According to HSE06-D3(BJ)//r²SCAN+rVV10 with a CCSD(T) cluster correction, the reaction N-SiH2I* + NH2 → N-SiH2(NH2)* + I (ligand's substitution by a radical; following N-H* + SiH2I2 → N-SiH2I* + HI; the grafted Si is bonded to one NH of the surface) on β-Si₃N₄(0001) (NH₂: 6.0/nm², NH: 6.0/nm²) (1.50 nm² supercell) (remark: not checked against measurements) has a binding energy of the reactant to the surface (negative if bound) of -0.10 eV and a ΔE from infinitely separated reactants to infinitely separated products of -1.01 eV.

According to HSE06-D3(BJ)//r²SCAN+rVV10, the reaction GeH4(g) → GeH3* + H* (dissociative adsorption) at the two atoms of one dimer (bare Si and bare Si) on clean Si(001)-(2×1) under +1.5% biaxial strain (2.44 nm² surface cell) (remark: not checked against measurements) has an E_ads of the unreacted molecule (negative = bound) of -0.59 eV and a reaction energy relative to the separated reactants of -2.44 eV.